At the RPA level, fluorite-type strontium dichloride [Fm-3m] (structure from r2SCAN with the rVV10 vdW correction) shows a cohesive energy (E_c) of 4.14 eV atom⁻¹. In experiments on it, the cohesive energy is 295.9 kcal/mol.

At the r2SCAN level, BaB6 [Pm-3m] shows a cohesive energy (E_c) of 6.10 eV atom⁻¹.

At the r2SCAN level, FeSi-type OsSi [P213] shows a cohesive energy (E_c) of 6.73 eV atom⁻¹.

According to r2SCAN+rVV10, full-Heusler Ni2TiIn has a cohesive energy (E_c) of 4.73 eV atom⁻¹.

According to r2SCAN+rVV10, CeRu4P12 [Im-3] has a cohesive energy (E_c) of 5.12 eV atom⁻¹.

At the r2SCAN level, Li2Mo2O5(SeO3)2 [Pmn21] shows a cohesive energy (E_c) of 4.69 eV atom⁻¹.

According to r2SCAN+rVV10, α-NaVO3 [C2/c] has a cohesive energy (E_c) of 5.44 eV atom⁻¹.

At the RPA level, PbCl2-type barium dibromide (structure from r2SCAN with the rVV10 vdW correction) shows a cohesive energy (E_c) of 3.95 eV atom⁻¹. As measured, it has a cohesive energy of 275.8 kcal/mol.

According to r2SCAN, C15b ZrNi5 has a cohesive energy (E_c) of 5.11 eV atom⁻¹.

At the r2SCAN+rVV10 level, Ru2MnGe [Fm-3m] shows a cohesive energy (E_c) of 5.60 eV atom⁻¹.

According to r2SCAN, BaLa2In2Se7 [Pbam] has a cohesive energy (E_c) of 4.41 eV atom⁻¹.

At the r2SCAN level, half-Heusler MnNiSb [F-43m] shows a cohesive energy (E_c) of 3.84 eV atom⁻¹.